First-principles data

crystal & symmetry & case & theory & γ_surf [J/m^2] \\
\hline
SrInP & Pnma & (100) surface, 14.8 Å film & PET-MAD-S 1.6 (machine-learned potential) & 0.92 \\